We ran HSE on a (100) film of LaRhPdSbAs (about 9 Å thick (on the ordered crystal's own axes), with Cu for the outermost Rh) and found that its E_vac − E_F is 4.12 eV. When Nb3CAs (Cmcm) is calculated with GGA-PBEsol, the formation energy from the elements is -0.68 eV/atom. We ran BEEF-vdW on a Nb-for-Se substitution in β-InSe (1/16 substitution) (remark: doubtful: it includes the strain energy of another functional's geometry) and found that its energy of substitution is 4.57 eV. When a Ni-for-Cu substitution in BaCu2Si (R-3m) (1/16 substitution) is calculated with GGA-PBEsol, the density of states within about 0.4 eV of the Fermi energy is 0.474 states/eV per atom. When TiCoSi4(11-20) surface (R-3m) (3.6 Å thick film) is calculated with GGA-PBEsol, the density of states within about 0.2 eV of the Fermi energy is 0.540 states/eV per atom. We ran DFT-LDA on a neutral Hf vacancy (next to 6 Hf, 4 Ni and 5 Si) in Hf3PdNiSi3 (Amm2) (48-atom cell) and found that its density of states within about 0.4 eV of the Fermi energy is 0.463 states/eV per atom. We ran AM05 on HfIrNi (P21/m) and found that its computed band gap is 0.00 eV. When Sc2PdGa3(10-10) surface (P63/mmc) (4.6 Å thick film) is calculated with r²SCAN, the surface energy γ is 1.27 J/m^2.